Calculated properties

We ran B3PW91 on Ga6P2As3Sb in P-4m2 (+3% biaxial strain in the (001) plane, other dimensions held) and found that its calculated electronic band gap is 1.15 eV. We ran HSEsol+SOC on Ca4MgPd4Zn in C2/m and found that its calculated electronic band gap is 0.00 eV. We ran evGW0@PBEsol on CdSnZn2Te4 in I-4 and found that its calculated electronic band gap is 0.91 eV. When Ag3AlGa2O6 in C2/m (+2% uniaxial strain along [001]) is calculated with BLYP, the calculated electronic band gap is 1.03 eV. We ran r2SCAN+SOC on CCa2Ge2Os2 in C2/m and found that its calculated electronic band gap is 0.00 eV. We ran HSE06 on Ba4S2SeTe in Pmmm ([001] axis strained uniaxially by +1.5%) and found that its calculated electronic band gap is 2.64 eV. We ran TASK on Ge2PbSi8Sn in P1 and found that its calculated electronic band gap is 0.61 eV. When calcium pyrotantalate (Ca2Ta2O7) in Fd-3m is calculated with B3LYP+SOC, the calculated electronic band gap is 4.00 eV. When S2Sb2Te in R-3m ((0001) in-plane biaxial strain of -0.75%) is calculated with PBEsol+D3, the calculated electronic band gap is 0.34 eV. We ran HSE06 on YLuAgO2 in I4mm and found that its calculated electronic band gap is 0.00 eV. We ran rev-vdW-DF2 on arsenic trisulfide (As2S3) in C2/m and found that its calculated electronic band gap is 0.92 eV. When As2S3 (amorphous, glass) is measured, the band gap is 2.5 eV. When Mg3ZnSe4 in Amm2 (+1% biaxial strain in the (010) plane) is calculated with DD-r2SCANH, the calculated electronic band gap is 3.92 eV. We ran PBEsol on Ba5P4 in Cmce and found that its calculated electronic band gap is 0.82 eV. When lithium thioindate (LiInS2) in P-4m2 is calculated with r2SCAN+D3(BJ), the calculated electronic band gap is 2.35 eV. In experiments on LiInS2 (Pna21), the band gap is 3.57 eV (298 K). We ran vdW-DF-cx on Al5Hf in Cmmm ([001] axis strained uniaxially by +2%) and found that its calculated electronic band gap is 0.00 eV. We ran optB88-vdW on GeMoSi3V in Cm ((100) in-plane biaxial strain of +3%) and found that its calculated electronic band gap is 0.00 eV.